Within PBEsol, C at an interstitial site in the Σ9(114)[1-10] symmetric tilt grain boundary of bcc Mo (GB doped with 1 C per 0.21 nm², tension along z (GB normal) at 0 K, ε_xx = ε_yy = 0, 36-site bicrystal, min. width 4.5 Å, inter-GB distance 14 Å, ε_zz referred to the undoped bicrystal length, σ_zz > 0 for tension) (remark: not fully relaxed) is found to have a normal stress (at 19.5% strain) of 24.6 GPa and a normal stress (at 21% strain) of 25.3 GPa.

Within LAK with a full core hole on r2SCAN geometries, the O atom (of those within 4 Å) whose 1s level changes most at an O vacancy (charge 0) in amorphous InGaZnO4 (cooled at 270 K/ps) (remark: such values missed their lab check; a learned potential made the glass; some sites aren't minima in HSE06; some sites include a lasting rearrangement of the glass) is found to have an onset of the O K-edge absorption (where the cross-section reaches 0.25 Mb, with 1 eV broadening, calibrated to ZnO's measured peak, mean over 16 sites) of 531.62 eV, an onset of the O K-edge absorption (where the cross-section reaches 0.25 Mb, with 1 eV broadening, calibrated to ZnO's measured peak, lowest of 16 sites) of 530.87 eV, an onset of the O K-edge absorption (where the cross-section reaches 0.25 Mb, with 1 eV broadening, calibrated to ZnO's measured peak, highest of 16 sites) of 532.34 eV, a scatter (1σ) of the onset of the O K-edge absorption (over 16 sites) of 0.47 eV, a centroid of the O K-edge absorption (over 528 to 548 eV, with 1 eV broadening, calibrated to ZnO's measured peak, mean over 16 sites) of 538.49 eV and a centroid of the O K-edge absorption (over 528 to 548 eV, with 1 eV broadening, calibrated to ZnO's measured peak, lowest of 16 sites) of 538.13 eV.

Within ωB97M-V//ωB97X-D3(BJ), the gas-phase dissociation GaBr3(NCMe) → GaBr2(NCMe) + Br (NCMe: acetonitrile) (remark: not checked against measurements) is found to have a bond dissociation energy at 0 K of 3.68 eV.

Within r2SCAN with a full core hole, an O atom (neighbours Zn at 1.99 Å (which has 4 O), In at 2.06 Å (4 O), In at 2.18 Å (5 O), In at 2.44 Å (5 O); 2.7 Å from the defect) at an O vacancy (charge 0; the missing O was bonded to 2 In and 1 Zn; nearest metals Zn at 1.6 Å, In at 1.9 Å, In at 2.3 Å, Zn at 2.7 Å and Zn at 3.1 Å) in amorphous In-Zn mixed oxide with a molar In-to-Zn ratio of 1:3 (broadening of 1 eV, energy axis shifted so the ZnO peak matches experiment) (remark: not checked against measurements; a learned potential made the glass; it may ionize in a larger cell) is found to have a peak cross-section of the O K-edge absorption (the only peak) of 1.09 Mb.